Computed values

When O migration by the vacancy mechanism in ScNbO4 (C2/m) (charge: -2, path: the easiest) is calculated with HSE06 on a learned potential's paths, the migration barrier is 0.69 eV. We ran r2SCAN with HSE06 band edges on F incorporated on the O sublattice in Ti2HfCaO7 (No. 2) (Wyckoff 2i, x = 0.04, y = 0.88, z = 0.42, growth conditions giving the defect its lowest formation energy) (remark: further charges may be stable) and found that its formation energy with Fermi level at valence band top (charge +1) is -3.68 eV. We ran r2SCAN+rVV10 on the (130) surface of HfSe3 (Cmcm) (ending in Se over Se and HfSe, from the bulk band edges) and found that its ionization energy is 5.34 eV. We ran r²SCAN on H at an interstitial site neighboring a S substitutional in cubic diamond (C) and found that its transition level above valence band (+1/0) is 3.39 eV and its transition level above valence band (0/-1) is 4.55 eV. When ScGd3O6(21-34) surface (No. 148) (GdO termination above GdO and O, from the bulk band edges) is calculated with r²SCAN, the electron affinity is 0.64 eV. When As on Se's site in Na3SiSe4 (P21/c) (site 4e at 0.48 0.15 0.22) is calculated with r2SCAN+rVV10 with HSE06 band edges, the transition level above valence band (+1/0) is 0.57 eV, the transition level below conduction band (+1/0) is 2.17 eV, the transition level above valence band (0/-1) is 1.54 eV and the transition level below conduction band (0/-1) is 1.20 eV. We ran r2SCAN+U on the random-alloy phase of Ba2Mn0.25Zn0.75ReO6 (No. 225) and found that its volume is 13.4 Å³/atom. We ran r2SCAN with HSE06 band edges on F on S's site in ZnGa2S4 (P-42m) (remark: further charges may be stable) and found that its emission width at 300 K (hole capture at charge -1) is 0.64 eV. We ran r²SCAN on BaTa2O11P2(0001) surface (No. 166) (half a plane of Ba termination above O, from the bulk band edges) and found that its electron affinity is 1.94 eV. When the As vacancy in As2SO6 (No. 18) (at the allowed chemical potentials that minimize its formation energy) is calculated with r2SCAN+rVV10 with HSE06 band edges (remark: further charges may be stable), the formation energy with Fermi level in mid gap is 1.37 eV. We ran HSE06 on Ta2Sm2O7Cl2(001) surface (No. 12) (half a plane of O termination above Cl, from the bulk band edges) (remark: 4f levels left out) and found that its ionization energy is 9.53 eV. When Sn incorporated on the In sublattice in double perovskite TaInSr2O6 (at the allowed chemical potentials that minimize its formation energy) is calculated with r2SCAN with HSE06 band edges (remark: further charges may be stable), the formation energy with Fermi level at valence band top (charge +1) is -3.47 eV and the formation energy with Fermi level at valence band top (charge -1) is 5.93 eV. When the neutral Se vacancy in ordered ZnSe0.5S0.5 (No. 115) (selenium chemical potential at its upper limit) is calculated with r²SCAN, the unrelaxed formation energy is 4.55 eV and the change of net moment is 0.0 μB. When the (110) surface of MnNi4 (I4/m) (ending in Mn over Ni and, on the other side, ending in Ni over Ni, Ni and Ni) is calculated with r²SCAN, the mean surface energy is 2.38 J/m² and the mean tensile surface stress averaged over directions is 2.3 N/m. When LaP7(010) surface (No. 14) (P termination above P, P and La) is calculated with r²SCAN, the surface energy is 0.81 J/m2. When AlPtTi(0001) surface (No. 194) (Ti termination above PtAl) is calculated with r²SCAN, the work function is 3.19 eV. We ran HSE06 on antisite O on the Cl sublattice in BaSbO2Cl (No. 63) and found that its transition level above valence band (+1/-1) is 1.75 eV and its transition level below conduction band (+1/-1) is 2.23 eV. We ran r²SCAN on Nb2HfC3(10-11) surface (No. 164) (half a plane of C termination above Nb, C and Hf) and found that its work function is 4.03 eV. When Al incorporated on the Sn sublattice in kesterite SnBeCu2Se4 is calculated with r2SCAN with HSE06 band edges, the transition level above valence band (0/-1) is 0.06 eV and the transition level below conduction band (0/-1) is 1.14 eV. We ran HSE06 on La incorporated on the Hf sublattice neighboring La incorporated on the Hf sublattice in monoclinic HfO2 (No. 14) (remark: the host may rearrange around La_Hf–La_Hf(0)) and found that its net spin moment (charge 0) is 0 μB. We ran r2SCAN+rVV10 on TmTe3 (No. 63) (remark: 4f levels left out) and found that its exfoliation energy is 23.9 meV/Å², its exfoliation energy is 55 meV/atom, its layer states at Fermi level is 0.19 per eV per atom, its layer work function is 4.91 eV and its layer thickness between outermost nuclei is 8.97 Å. When MoCaO4(001) surface (No. 12) (2 O termination above Ca, from the bulk band edges) is calculated with HSE06, the electron affinity is 2.68 eV. When the (001) surface of VS3 (P21/m) (ending in 2 S over V, from the bulk band edges) is calculated with HSE06, the electron affinity is 4.32 eV. When the O vacancy neighboring Y incorporated on the Ge sublattice in hexagonal GeO2 is calculated with PBE0 (remark: the host may rearrange around Y_Ge–v_O(-1)), the transition level above valence band (+1/-1) is 4.05 eV.